Relaxed structures from a DFT study of an Al vacancy near the interface of pseudomorphic Al0.5Ga0.5N on GaN(0001)

They can include metastable forms and reference structures, such as a clean host or a free molecule. Learned potentials proposed many of the starting structures, and made any amorphous part.

A periodic cell (Al39Ga120N160, charge +3), relaxed in r2SCAN:
319
Lattice="12.7344 0 0 0 11.0283 0 0 0 25.6158" pbc="T T T"
N 3.173 1.843 0.659
N 6.349 1.841 0.707
N 9.535 1.844 0.685
N 12.729 1.844 0.718
N 1.584 4.599 0.674
N 4.76 4.601 0.716
N 7.943 4.601 0.684
N 11.131 4.604 0.733
N 3.176 7.363 0.728
N 6.352 7.359 0.682
N 9.54 7.36 0.731
N 12.723 7.36 0.685
N 1.584 10.124 0.714
N 4.763 10.127 0.658
N 7.949 10.117 0.73
N 11.13 10.115 0.684
Ga 4.755 0.924 1.349
Ga 11.127 0.923 1.349
Ga 3.166 3.677 1.348
Ga 1.576 6.436 1.35
Ga 6.346 9.197 1.347
Ga 12.721 9.196 1.349
Ga 1.588 0.931 1.359
Ga 7.949 0.93 1.36
Ga 6.358 3.683 1.355
Ga 9.533 3.68 1.355
Ga 12.73 3.686 1.357
Ga 4.769 6.442 1.362
Ga 7.941 6.437 1.354
Ga 11.138 6.445 1.366
Ga 3.18 9.207 1.353
Ga 9.547 9.199 1.366
N 1.589 0.926 3.304
N 4.765 0.923 3.297
N 7.95 0.926 3.306
N 11.134 0.924 3.3
N 3.175 3.677 3.297
N 6.359 3.679 3.302
N 9.54 3.68 3.304
N 12.73 3.681 3.304
N 1.584 6.436 3.299
N 4.77 6.436 3.307
N 7.949 6.437 3.303
N 11.137 6.44 3.311
N 3.18 9.198 3.301
N 6.355 9.195 3.297
N 9.544 9.197 3.311
N 12.728 9.195 3.299
Ga 3.178 1.843 3.946
Ga 6.358 1.842 3.942
Ga 9.544 1.842 3.944
Ga 12.728 1.842 3.94
Ga 1.586 4.599 3.943
Ga 4.767 4.597 3.941
Ga 7.951 4.599 3.944
Ga 11.136 4.599 3.94
Ga 3.176 7.357 3.938
Ga 6.36 7.358 3.944
Ga 9.543 7.356 3.943
Ga 12.73 7.358 3.944
Ga 1.586 10.114 3.941
Ga 4.768 10.115 3.945
Ga 7.949 10.114 3.941
Ga 11.138 10.115 3.943
N 3.182 1.839 5.901
N 6.362 1.839 5.899
N 9.547 1.839 5.899
N 12.733 1.839 5.896
N 1.59 4.597 5.898
N 4.772 4.596 5.898
N 7.954 4.596 5.899
N 11.14 4.596 5.896
N 3.18 7.355 5.895
N 6.364 7.355 5.899
N 9.547 7.353 5.899
N 12.732 7.354 5.898
N 1.59 10.111 5.897
N 4.772 10.112 5.901
N 7.954 10.111 5.898
N 11.141 10.111 5.898
Ga 1.589 0.92 6.53
Ga 4.773 0.92 6.533
Ga 7.956 0.92 6.53
Ga 11.141 0.92 6.527
Ga 3.18 3.677 6.531
Ga 6.364 3.677 6.53
Ga 9.549 3.678 6.527
Ga 12.731 3.678 6.527
Ga 1.59 6.435 6.528
Ga 4.771 6.435 6.527
Ga 7.956 6.435 6.528
Ga 11.14 6.434 6.529
Ga 3.181 9.191 6.531
Ga 6.364 9.192 6.531
Ga 9.549 9.191 6.527
Ga 12.732 9.191 6.528
N 1.594 0.918 8.496
N 4.777 0.917 8.499
N 7.959 0.918 8.496
N 11.145 0.918 8.488
N 0 3.675 8.49
N 3.183 3.673 8.494
N 6.368 3.673 8.496
N 9.553 3.676 8.489
N 1.593 6.432 8.489
N 4.774 6.432 8.491
N 7.96 6.432 8.489
N 11.145 6.432 8.492
N 0.002 9.189 8.489
N 3.185 9.188 8.497
N 6.367 9.189 8.495
N 9.553 9.189 8.491
Ga -0.001 1.838 9.114
Ga 3.186 1.837 9.117
Ga 6.369 1.836 9.119
Ga 9.557 1.838 9.11
Ga 1.59 4.595 9.111
Ga 4.775 4.594 9.111
Ga 7.964 4.595 9.11
Ga 11.144 4.594 9.116
Ga 3.182 7.348 9.117
Ga 6.369 7.348 9.111
Ga 9.553 7.35 9.113
Ga 0.003 7.352 9.114
Ga 1.59 10.106 9.114
Ga 4.777 10.106 9.118
Ga 7.962 10.105 9.112
Ga 11.147 10.109 9.113
N 0.003 1.836 11.083
N 3.193 1.834 11.097
N 6.371 1.832 11.103
N 9.564 1.836 11.078
N 1.594 4.593 11.079
N 4.776 4.592 11.083
N 7.968 4.592 11.078
N 11.148 4.59 11.087
N 3.184 7.344 11.09
N 6.373 7.344 11.079
N 9.555 7.347 11.083
N 0.008 7.351 11.082
N 1.593 10.103 11.084
N 4.781 10.104 11.099
N 7.965 10.101 11.083
N 11.154 10.108 11.081
Ga 1.588 0.912 11.688
Ga 4.78 0.911 11.701
Ga 7.98 0.911 11.683
Ga 11.152 0.914 11.709
Ga 0.006 3.673 11.704
Ga 3.182 3.681 11.696
Ga 6.374 3.685 11.686
Ga 9.557 3.672 11.705
Ga 1.59 6.425 11.712
Ga 4.78 6.429 11.698
Ga 7.966 6.428 11.704
Ga 11.151 6.431 11.697
Ga 0.004 9.185 11.712
Ga 3.178 9.181 11.695
Ga 6.38 9.175 11.697
Ga 9.565 9.185 11.693
N 1.623 0.929 13.658
N 8.019 0.925 13.659
N 11.132 0.897 13.694
N 0.041 3.686 13.677
N 3.154 3.661 13.68
N 6.403 3.704 13.665
N 9.529 3.652 13.686
N 1.564 6.403 13.698
N 4.81 6.437 13.673
N 7.94 6.41 13.686
N 11.186 6.449 13.664
N 3.209 9.195 13.673
N 6.354 9.15 13.684
N 9.598 9.204 13.661
N 12.721 9.171 13.699
N 4.76 0.89 13.753
Al 3.158 1.853 14.194
Ga 6.43 1.858 14.195
Al 7.978 4.596 14.248
Al 4.788 10.051 14.204
Ga 0.013 1.834 14.279
Al 9.58 1.836 14.251
Al 1.597 4.588 14.267
Ga 4.769 4.585 14.269
Ga 11.152 4.596 14.262
Ga 3.184 7.334 14.265
Al 6.378 7.328 14.251
Ga 9.565 7.349 14.258
Al 0.009 7.35 14.259
Ga 1.596 10.116 14.279
Ga 7.98 10.094 14.252
Al 11.158 10.105 14.255
N 3.169 1.816 16.129
N 9.542 1.812 16.16
N 6.43 1.85 16.234
N 1.583 4.549 16.19
N 7.931 4.565 16.155
N 11.179 4.614 16.233
N 6.332 7.306 16.163
N 12.719 7.337 16.169
N 3.218 7.359 16.242
N 9.589 7.367 16.229
N 4.761 10.056 16.157
N 8 10.113 16.231
N 11.129 10.088 16.162
Ga 4.8 0.905 16.311
N 0.073 1.848 16.27
N 4.785 4.575 16.267
N 1.646 10.162 16.281
Al 8.001 0.9 16.764
Ga 11.166 0.907 16.789
Al 1.654 0.958 16.828
Ga 3.171 3.615 16.829
Al 6.379 3.682 16.768
Ga 9.557 3.67 16.785
Al 12.733 3.68 16.798
Ga 1.587 6.413 16.79
Al 4.772 6.409 16.79
Ga 7.971 6.421 16.776
Al 11.156 6.439 16.788
Ga 0.01 9.193 16.799
Al 3.184 9.176 16.777
Ga 6.395 9.152 16.766
Al 9.578 9.185 16.785
N 8.031 0.913 18.671
N 6.403 3.703 18.674
N 12.721 3.715 18.692
N 4.786 6.378 18.699
N 7.948 6.412 18.743
N 11.185 6.477 18.686
N 6.364 9.121 18.739
N 3.214 9.182 18.676
N 9.606 9.22 18.685
N 11.164 0.903 18.757
N 1.8 1.151 18.816
N 9.512 3.652 18.755
N 1.557 6.368 18.759
N 0.025 9.217 18.767
N 3.046 3.424 18.874
Al 9.619 1.839 19.329
Al 7.99 4.628 19.33
Ga 11.126 4.631 19.34
Ga 3.157 7.274 19.343
Al 6.381 7.266 19.326
Al 0.005 7.364 19.332
Ga 9.574 7.371 19.333
Ga 7.997 10.084 19.345
Al 11.164 10.114 19.336
Ga 0.003 1.907 19.367
N 3.048 1.913 19.386
Ga 6.714 2.017 19.421
Ga 4.759 4.514 19.364
Al 1.506 4.561 19.369
Al 4.78 9.697 19.431
Ga 1.654 10.152 19.364
N 3.046 1.877 20.938
N 9.489 1.821 21.209
N 1.508 4.598 21.234
N 7.899 4.577 21.209
N 6.312 7.335 21.207
N 12.686 7.348 21.216
N 4.724 10.097 21.195
N 11.097 10.098 21.219
N 6.378 1.86 21.259
N 12.717 1.883 21.299
N 4.78 4.609 21.288
N 11.143 4.629 21.291
N 3.201 7.381 21.285
N 9.567 7.378 21.286
N 1.617 10.146 21.289
N 7.98 10.127 21.285
Al 1.529 0.938 21.818
Ga 4.714 0.94 21.763
Ga 3.123 3.713 21.832
Al 7.971 0.904 21.891
Ga 11.105 0.915 21.885
Al 6.352 3.712 21.892
Ga 9.524 3.679 21.88
Al 12.694 3.7 21.895
Ga 1.551 6.449 21.888
Al 4.763 6.445 21.876
Ga 7.946 6.435 21.88
Al 11.132 6.449 21.877
Al 3.15 9.193 21.892
Ga 6.38 9.176 21.895
Al 9.556 9.193 21.878
Ga 12.704 9.192 21.876
N 4.702 0.921 23.718
N 1.626 0.964 23.699
N 7.974 0.947 23.756
N 11.091 0.908 23.823
N 0.012 3.711 23.767
N 3.128 3.652 23.772
N 6.387 3.703 23.754
N 9.498 3.664 23.82
N 1.545 6.425 23.824
N 7.908 6.421 23.819
N 4.796 6.458 23.752
N 11.166 6.467 23.76
N 3.207 9.219 23.753
N 6.316 9.18 23.817
N 9.573 9.22 23.758
N 12.691 9.185 23.817
Al 3.16 1.847 24.39
Ga 6.346 1.847 24.386
Al 9.532 1.848 24.418
Ga 12.726 1.855 24.396
Al 1.568 4.601 24.404
Ga 4.759 4.602 24.397
Al 7.943 4.602 24.417
Ga 11.127 4.614 24.413
Ga 3.176 7.361 24.412
Al 6.348 7.353 24.416
Ga 9.544 7.364 24.41
Al 12.717 7.363 24.417
Ga 1.584 10.133 24.392
Al 4.753 10.125 24.387
Ga 7.957 10.117 24.415
Al 11.126 10.116 24.416

A periodic cell (Al39Ga120N160, charge +4, net moment 1 μB), relaxed in r2SCAN:
319
Lattice="12.7344 0 0 0 11.0283 0 0 0 25.6158" pbc="T T T"
N 3.169 1.835 0.647
N 6.346 1.833 0.707
N 9.532 1.835 0.685
N 12.725 1.834 0.721
N 1.581 4.59 0.681
N 4.762 4.593 0.724
N 7.942 4.591 0.682
N 11.13 4.593 0.732
N 12.722 7.346 0.689
N 3.174 7.351 0.73
N 6.351 7.351 0.684
N 9.539 7.35 0.732
N 1.58 10.111 0.721
N 4.759 10.117 0.661
N 7.947 10.109 0.73
N 11.126 10.105 0.689
Ga 4.752 0.916 1.343
Ga 11.122 0.913 1.348
Ga 3.166 3.666 1.345
Ga 6.346 9.189 1.344
Ga 12.715 9.185 1.35
Ga 1.586 0.921 1.354
Ga 7.947 0.921 1.357
Ga 6.362 3.673 1.357
Ga 9.532 3.671 1.351
Ga 12.726 3.675 1.36
Ga 1.575 6.429 1.353
Ga 4.77 6.436 1.364
Ga 7.941 6.428 1.351
Ga 11.135 6.434 1.364
Ga 3.179 9.195 1.353
Ga 9.543 9.19 1.365
N 1.587 0.921 3.299
N 4.762 0.919 3.292
N 7.948 0.921 3.304
N 11.132 0.918 3.299
N 3.173 3.671 3.293
N 6.359 3.674 3.302
N 9.539 3.675 3.301
N 12.728 3.676 3.305
N 1.582 6.431 3.301
N 4.768 6.432 3.308
N 7.947 6.431 3.301
N 11.136 6.434 3.309
N 3.178 9.192 3.3
N 6.353 9.191 3.295
N 9.542 9.191 3.31
N 12.725 9.19 3.3
Ga 3.174 1.838 3.946
Ga 6.354 1.836 3.942
Ga 9.54 1.838 3.943
Ga 12.724 1.837 3.94
Ga 1.584 4.594 3.944
Ga 4.764 4.592 3.941
Ga 7.949 4.595 3.944
Ga 11.132 4.594 3.941
Ga 3.173 7.353 3.94
Ga 6.358 7.354 3.944
Ga 9.54 7.351 3.943
Ga 12.726 7.353 3.945
Ga 1.582 10.11 3.939
Ga 4.765 10.111 3.944
Ga 7.946 10.109 3.941
Ga 11.134 10.11 3.944
N -0.001 1.837 5.892
N 3.183 1.838 5.896
N 6.363 1.837 5.894
N 9.548 1.837 5.895
N 1.591 4.595 5.894
N 4.772 4.594 5.893
N 7.956 4.595 5.895
N 11.141 4.595 5.893
N 3.181 7.355 5.893
N 6.365 7.355 5.895
N 9.548 7.352 5.894
N 12.733 7.353 5.895
N 1.591 10.111 5.893
N 4.773 10.112 5.895
N 7.955 10.11 5.894
N 11.141 10.11 5.894
Ga 1.592 0.919 6.534
Ga 4.776 0.919 6.537
Ga 7.959 0.919 6.534
Ga 11.144 0.919 6.531
Ga 0 3.676 6.531
Ga 3.184 3.676 6.534
Ga 6.367 3.675 6.534
Ga 9.552 3.676 6.531
Ga 1.593 6.434 6.531
Ga 4.775 6.434 6.53
Ga 7.96 6.434 6.531
Ga 11.143 6.433 6.532
Ga 0.001 9.191 6.532
Ga 3.184 9.191 6.534
Ga 6.367 9.192 6.534
Ga 9.551 9.191 6.532
N 1.596 0.921 8.491
N 4.778 0.921 8.493
N 7.961 0.922 8.492
N 11.147 0.921 8.484
N 0.002 3.677 8.485
N 3.185 3.676 8.488
N 6.37 3.676 8.49
N 9.555 3.678 8.483
N 1.594 6.436 8.484
N 4.777 6.435 8.484
N 7.962 6.436 8.483
N 11.146 6.435 8.486
N 0.003 9.193 8.485
N 3.187 9.194 8.491
N 6.368 9.194 8.489
N 9.554 9.193 8.487
Ga 0 1.84 9.119
Ga 3.186 1.841 9.123
Ga 6.368 1.839 9.124
Ga 9.557 1.841 9.117
Ga 1.591 4.598 9.116
Ga 4.775 4.598 9.116
Ga 7.965 4.598 9.113
Ga 11.144 4.597 9.12
Ga 0.002 7.356 9.118
Ga 3.183 7.353 9.118
Ga 6.37 7.354 9.114
Ga 9.553 7.354 9.118
Ga 1.591 10.111 9.121
Ga 4.777 10.112 9.124
Ga 7.961 10.11 9.118
Ga 11.146 10.113 9.119
N 0.007 1.84 11.079
N 3.195 1.841 11.091
N 6.372 1.838 11.097
N 9.567 1.842 11.075
N 1.597 4.6 11.072
N 4.781 4.6 11.075
N 7.973 4.6 11.07
N 11.151 4.595 11.079
N 0.009 7.359 11.074
N 3.187 7.354 11.078
N 6.378 7.355 11.071
N 9.558 7.354 11.077
N 1.595 10.111 11.082
N 4.783 10.115 11.094
N 7.967 10.11 11.079
N 11.155 10.116 11.078
Ga 1.594 0.92 11.697
Ga 4.781 0.922 11.712
Ga 7.982 0.92 11.689
Ga 11.156 0.922 11.715
Ga 0.009 3.677 11.704
Ga 3.188 3.689 11.7
Ga 6.38 3.691 11.685
Ga 9.562 3.679 11.708
Ga 1.594 6.435 11.707
Ga 4.784 6.441 11.694
Ga 7.969 6.436 11.704
Ga 11.154 6.435 11.698
Ga 0.006 9.192 11.714
Ga 3.183 9.189 11.699
Ga 6.38 9.187 11.7
Ga 9.566 9.192 11.696
N 6.417 3.713 13.649
N 1.632 0.939 13.663
N 8.022 0.938 13.658
N 11.137 0.907 13.695
N 0.044 3.687 13.667
N 3.162 3.678 13.672
N 9.537 3.661 13.682
N 1.567 6.42 13.678
N 7.944 6.422 13.677
N 4.817 6.46 13.652
N 11.188 6.453 13.657
N 3.214 9.207 13.668
N 6.354 9.172 13.68
N 9.599 9.214 13.657
N 12.72 9.181 13.693
N 4.759 0.909 13.752
Al 3.16 1.877 14.217
Ga 6.431 1.872 14.2
Al 7.986 4.608 14.244
Al 6.384 7.348 14.243
Al 4.786 10.071 14.213
Ga 0.022 1.84 14.287
Al 9.584 1.847 14.253
Al 1.597 4.605 14.253
Ga 4.787 4.609 14.255
Ga 11.161 4.599 14.264
Ga 3.188 7.343 14.259
Al 0.01 7.356 14.251
Ga 9.569 7.357 14.256
Ga 1.599 10.12 14.276
Ga 7.981 10.107 14.253
Al 11.157 10.115 14.255
N 1.564 4.58 16.146
N 7.95 4.581 16.148
N 6.35 7.34 16.149
N 9.549 1.821 16.162
N 3.165 1.854 16.155
N 6.431 1.869 16.236
N 4.832 4.624 16.212
N 11.192 4.609 16.234
N 12.71 7.342 16.154
N 3.221 7.367 16.23
N 9.596 7.377 16.224
N 4.754 10.081 16.167
N 8.002 10.131 16.229
N 11.123 10.098 16.16
Ga 4.791 0.938 16.332
N 0.088 1.841 16.288
N 1.64 10.15 16.272
Al 1.671 0.936 16.824
Al 8.001 0.917 16.762
Ga 11.17 0.914 16.791
Al 0.026 3.682 16.793
Ga 3.194 3.718 16.835
Al 6.388 3.712 16.757
Ga 9.566 3.679 16.784
Ga 1.583 6.423 16.783
Al 4.794 6.441 16.777
Ga 7.975 6.437 16.768
Al 11.156 6.436 16.778
Al 3.18 9.175 16.774
Ga 6.394 9.178 16.765
Al 9.572 9.193 16.781
Ga 12.729 9.187 16.779
N 8.028 0.933 18.673
N 0.042 3.69 18.699
N 6.426 3.744 18.666
N 3.156 3.872 18.709
N 7.955 6.43 18.739
N 4.842 6.488 18.683
N 11.169 6.45 18.68
N 3.188 9.163 18.68
N 6.358 9.171 18.741
N 9.587 9.223 18.685
N 11.16 0.9 18.765
N 9.528 3.655 18.757
N 1.518 6.434 18.754
N 12.684 9.172 18.752
N 1.765 0.944 18.858
Al 9.615 1.845 19.322
Al 1.592 4.603 19.303
Ga 4.762 4.611 19.297
Al 8.004 4.644 19.319
Ga 11.155 4.607 19.328
Ga 3.166 7.259 19.314
Al 6.405 7.316 19.317
Al 12.7 7.341 19.322
Ga 9.573 7.368 19.326
Ga 7.986 10.106 19.339
Al 11.133 10.11 19.334
Ga 12.731 1.887 19.384
Ga 6.71 2.055 19.399
Al 4.752 9.71 19.422
Ga 1.568 9.972 19.378
N 2.98 1.208 19.526
N 2.97 1.38 20.79
N 9.481 1.814 21.207
N 6.364 1.854 21.246
N 1.523 4.571 21.213
N 7.909 4.568 21.207
N 6.339 7.335 21.207
N 12.664 7.314 21.215
N 4.728 10.041 21.211
N 11.082 10.084 21.223
N 12.701 1.856 21.316
N 4.813 4.629 21.276
N 11.157 4.605 21.29
N 3.203 7.35 21.281
N 9.57 7.366 21.287
N 1.571 10.049 21.303
N 7.977 10.125 21.287
Ga 4.774 0.861 21.783
Al 1.421 0.821 21.862
Al 7.967 0.898 21.882
Ga 11.074 0.898 21.888
Al 6.362 3.706 21.882
Ga 9.53 3.669 21.871
Al 12.703 3.677 21.889
Ga 3.158 3.979 21.92
Ga 7.954 6.422 21.875
Al 11.12 6.42 21.875
Ga 1.537 6.458 21.875
Al 4.794 6.471 21.868
Ga 12.655 9.14 21.893
Al 3.144 9.152 21.898
Ga 6.39 9.16 21.895
Al 9.542 9.179 21.876
N 1.612 0.934 23.711
N 4.699 0.904 23.719
N 7.968 0.939 23.752
N 11.082 0.893 23.828
N 0.016 3.694 23.766
N 3.133 3.652 23.785
N 6.389 3.691 23.751
N 9.499 3.651 23.818
N 1.541 6.409 23.819
N 7.908 6.409 23.82
N 11.161 6.449 23.761
N 4.8 6.45 23.752
N 3.201 9.2 23.761
N 6.316 9.17 23.822
N 9.566 9.208 23.76
N 12.676 9.163 23.831
Al 3.154 1.826 24.376
Ga 6.348 1.838 24.386
Al 9.526 1.837 24.416
Ga 12.712 1.841 24.401
Al 1.548 4.596 24.42
Ga 4.79 4.604 24.414
Al 7.948 4.591 24.411
Ga 11.124 4.598 24.409
Ga 3.175 7.343 24.412
Al 6.354 7.346 24.416
Al 12.708 7.343 24.42
Ga 9.541 7.352 24.408
Ga 1.575 10.099 24.404
Al 4.75 10.103 24.391
Ga 7.953 10.108 24.412
Al 11.115 10.101 24.42

A periodic cell (Al39Ga120N160, charge +4, net moment 1 μB), relaxed in r2SCAN:
319
Lattice="12.7344 0 0 0 11.0283 0 0 0 25.6158" pbc="T T T"
N 3.166 1.836 0.651
N 6.343 1.834 0.712
N 9.529 1.835 0.688
N 12.722 1.834 0.725
N 1.578 4.591 0.689
N 4.76 4.594 0.733
N 7.94 4.591 0.685
N 11.128 4.593 0.735
N 12.719 7.347 0.691
N 3.171 7.351 0.734
N 6.348 7.351 0.687
N 9.536 7.35 0.733
N 1.578 10.111 0.724
N 4.757 10.117 0.664
N 7.944 10.109 0.732
N 11.124 10.105 0.691
Ga 1.583 0.922 1.367
Ga 4.749 0.916 1.357
Ga 7.946 0.92 1.37
Ga 11.119 0.912 1.361
Ga 3.162 3.666 1.361
Ga 6.361 3.674 1.372
Ga 9.529 3.671 1.365
Ga 12.722 3.675 1.374
Ga 1.571 6.43 1.368
Ga 4.768 6.438 1.38
Ga 7.939 6.428 1.363
Ga 11.132 6.434 1.376
Ga 3.176 9.196 1.367
Ga 6.344 9.189 1.357
Ga 9.54 9.19 1.376
Ga 12.712 9.185 1.362
N 1.585 0.92 3.306
N 4.76 0.918 3.298
N 7.946 0.92 3.309
N 11.13 0.918 3.304
N 3.172 3.671 3.301
N 6.357 3.674 3.309
N 9.537 3.674 3.307
N 12.726 3.675 3.311
N 1.581 6.431 3.308
N 4.766 6.432 3.315
N 7.945 6.431 3.306
N 11.134 6.434 3.314
N 3.176 9.192 3.306
N 6.351 9.19 3.301
N 9.54 9.191 3.314
N 12.724 9.189 3.305
Ga 12.724 1.836 3.948
Ga 11.132 4.594 3.949
Ga 3.173 7.353 3.95
Ga 1.582 10.109 3.948
Ga 7.946 10.109 3.949
Ga 3.174 1.837 3.955
Ga 6.354 1.836 3.951
Ga 9.54 1.837 3.951
Ga 1.583 4.594 3.953
Ga 4.764 4.592 3.95
Ga 7.949 4.595 3.953
Ga 6.358 7.354 3.952
Ga 9.54 7.351 3.95
Ga 12.725 7.353 3.953
Ga 4.765 10.111 3.952
Ga 11.133 10.109 3.951
N 3.18 1.838 5.904
N 6.36 1.837 5.902
N 9.545 1.837 5.901
N 12.731 1.837 5.899
N 1.588 4.595 5.902
N 4.769 4.594 5.901
N 7.953 4.595 5.902
N 11.138 4.595 5.899
N 3.178 7.354 5.901
N 6.362 7.355 5.902
N 9.546 7.352 5.9
N 12.73 7.353 5.902
N 1.588 10.111 5.9
N 4.77 10.112 5.902
N 7.952 10.11 5.901
N 11.138 10.11 5.901
Ga 1.587 0.919 6.535
Ga 4.771 0.919 6.538
Ga 7.954 0.919 6.534
Ga 11.138 0.919 6.531
Ga 3.179 3.676 6.535
Ga 6.362 3.675 6.534
Ga 9.547 3.676 6.531
Ga 12.729 3.676 6.531
Ga 1.587 6.434 6.532
Ga 4.77 6.434 6.53
Ga 7.955 6.434 6.531
Ga 11.138 6.433 6.532
Ga 3.179 9.192 6.534
Ga 6.362 9.192 6.534
Ga 9.546 9.191 6.531
Ga 12.73 9.191 6.532
N 1.593 0.921 8.498
N 4.775 0.92 8.501
N 7.959 0.922 8.498
N 11.144 0.92 8.489
N -0.001 3.676 8.491
N 3.183 3.675 8.496
N 6.367 3.675 8.497
N 9.553 3.677 8.489
N 1.591 6.435 8.49
N 4.774 6.435 8.491
N 7.96 6.435 8.488
N 11.143 6.434 8.492
N 0 9.192 8.49
N 3.184 9.193 8.498
N 6.365 9.194 8.495
N 9.552 9.192 8.492
Ga 3.185 1.84 9.118
Ga 6.368 1.838 9.118
Ga 9.557 1.841 9.11
Ga 12.733 1.84 9.113
Ga 1.589 4.598 9.11
Ga 4.775 4.598 9.11
Ga 7.965 4.598 9.107
Ga 11.143 4.596 9.114
Ga 0 7.355 9.111
Ga 3.182 7.352 9.111
Ga 6.37 7.353 9.107
Ga 9.552 7.353 9.112
Ga 1.589 10.109 9.114
Ga 4.776 10.111 9.118
Ga 7.961 10.109 9.111
Ga 11.145 10.112 9.112
N 0.004 1.839 11.082
N 3.193 1.84 11.1
N 6.37 1.837 11.103
N 9.565 1.842 11.077
N 1.594 4.599 11.078
N 4.778 4.6 11.081
N 7.972 4.599 11.073
N 11.148 4.595 11.083
N 0.005 7.358 11.077
N 3.184 7.353 11.082
N 6.376 7.354 11.074
N 9.556 7.353 11.08
N 1.592 10.11 11.085
N 4.781 10.114 11.1
N 7.965 10.108 11.082
N 11.152 10.115 11.08
Ga 1.589 0.918 11.687
Ga 4.78 0.92 11.699
Ga 7.981 0.918 11.679
Ga 11.152 0.92 11.705
Ga 0.004 3.676 11.694
Ga 3.184 3.689 11.689
Ga 6.379 3.692 11.673
Ga 9.559 3.678 11.699
Ga 1.59 6.436 11.696
Ga 4.782 6.442 11.683
Ga 7.967 6.436 11.695
Ga 11.15 6.435 11.689
Ga 0.001 9.191 11.704
Ga 3.179 9.188 11.688
Ga 6.38 9.186 11.691
Ga 9.563 9.191 11.687
N 6.416 3.714 13.65
N 1.627 0.937 13.664
N 8.021 0.936 13.657
N 11.134 0.906 13.695
N 0.04 3.686 13.668
N 3.159 3.678 13.679
N 9.534 3.659 13.683
N 1.563 6.42 13.68
N 7.942 6.421 13.678
N 4.815 6.461 13.654
N 11.184 6.452 13.658
N 3.21 9.205 13.667
N 6.354 9.169 13.68
N 9.596 9.213 13.657
N 12.716 9.179 13.693
N 4.758 0.906 13.768
Al 9.582 1.845 14.244
Al 3.155 1.872 14.195
Ga 6.435 1.872 14.184
Al 1.589 4.607 14.234
Ga 4.79 4.611 14.23
Al 7.986 4.608 14.235
Ga 3.185 7.343 14.245
Al 6.385 7.348 14.233
Al 0.005 7.357 14.241
Ga 9.566 7.357 14.247
Al 4.785 10.063 14.2
Ga 7.98 10.106 14.243
Al 11.153 10.113 14.246
Ga 0.015 1.838 14.274
Ga 11.155 4.599 14.253
Ga 1.594 10.116 14.263
N 1.561 4.58 16.145
N 7.947 4.58 16.146
N 6.348 7.338 16.147
N 9.546 1.82 16.158
N 3.162 1.85 16.154
N 6.431 1.869 16.232
N 4.828 4.624 16.21
N 11.189 4.608 16.232
N 12.707 7.341 16.151
N 3.218 7.367 16.228
N 9.593 7.375 16.222
N 4.751 10.074 16.161
N 7.999 10.129 16.226
N 11.12 10.096 16.157
Ga 4.798 0.929 16.291
N 0.083 1.841 16.285
N 1.637 10.149 16.269
Ga 3.193 3.708 16.73
Al 6.39 3.706 16.744
Al 1.659 0.931 16.807
Al 7.999 0.914 16.753
Ga 11.164 0.91 16.781
Al 0.015 3.678 16.783
Ga 9.563 3.676 16.773
Ga 1.578 6.433 16.763
Al 4.791 6.446 16.758
Ga 7.975 6.435 16.76
Al 11.151 6.434 16.77
Al 3.178 9.177 16.765
Ga 6.393 9.178 16.755
Al 9.569 9.191 16.773
Ga 12.725 9.187 16.768
N 8.026 0.928 18.667
N 0.033 3.683 18.694
N 6.422 3.735 18.661
N 3.156 3.975 18.657
N 1.527 6.426 18.744
N 7.95 6.425 18.735
N 11.168 6.447 18.675
N 4.829 6.479 18.674
N 3.187 9.166 18.676
N 6.354 9.164 18.735
N 9.584 9.218 18.68
N 12.685 9.169 18.746
N 11.154 0.895 18.758
N 1.76 0.959 18.843
N 9.523 3.649 18.751
Al 9.611 1.839 19.32
Al 1.517 4.63 19.33
Ga 4.829 4.641 19.322
Al 8.008 4.641 19.318
Ga 11.138 4.607 19.328
Ga 3.162 7.274 19.32
Al 6.408 7.318 19.314
Al 12.694 7.342 19.318
Ga 9.57 7.366 19.323
Ga 7.985 10.101 19.337
Al 11.129 10.105 19.331
Ga 12.71 1.879 19.387
Ga 6.716 2.045 19.402
Al 4.754 9.709 19.42
Ga 1.564 9.971 19.375
N 2.963 1.237 19.509
N 2.959 1.403 20.773
N 9.478 1.813 21.203
N 6.363 1.856 21.245
N 1.523 4.565 21.213
N 7.904 4.566 21.202
N 6.333 7.335 21.2
N 12.665 7.313 21.208
N 4.723 10.05 21.205
N 11.08 10.082 21.218
N 12.697 1.855 21.312
N 4.808 4.626 21.273
N 11.155 4.604 21.285
N 3.201 7.353 21.278
N 9.567 7.364 21.282
N 1.573 10.055 21.295
N 7.974 10.124 21.282
Ga 4.782 0.862 21.797
Al 1.415 0.823 21.867
Al 7.968 0.895 21.888
Ga 11.068 0.894 21.895
Al 6.366 3.703 21.894
Ga 9.527 3.666 21.878
Al 12.694 3.672 21.901
Ga 7.952 6.422 21.88
Al 11.117 6.42 21.879
Ga 1.534 6.467 21.888
Al 4.793 6.479 21.879
Ga 12.652 9.142 21.896
Al 3.143 9.158 21.904
Ga 6.389 9.161 21.9
Al 9.54 9.177 21.878
Ga 3.155 3.99 21.952
N 1.611 0.936 23.709
N 4.697 0.906 23.722
N 7.966 0.939 23.752
N 11.08 0.893 23.827
N 0.014 3.695 23.768
N 3.13 3.656 23.797
N 6.386 3.692 23.754
N 9.496 3.651 23.817
N 1.539 6.408 23.82
N 4.797 6.449 23.752
N 7.905 6.409 23.818
N 11.159 6.449 23.759
N 3.199 9.2 23.76
N 6.312 9.169 23.82
N 9.564 9.208 23.758
N 12.675 9.163 23.828
Al 3.15 1.824 24.389
Ga 6.349 1.839 24.401
Al 9.524 1.837 24.426
Ga 12.709 1.841 24.414
Al 1.541 4.597 24.438
Ga 4.792 4.606 24.435
Al 7.947 4.593 24.422
Ga 11.12 4.599 24.422
Ga 3.173 7.345 24.426
Al 6.353 7.346 24.426
Al 12.703 7.344 24.43
Ga 9.54 7.353 24.418
Ga 1.573 10.1 24.415
Al 4.748 10.102 24.402
Ga 7.952 10.108 24.422
Al 11.112 10.101 24.429
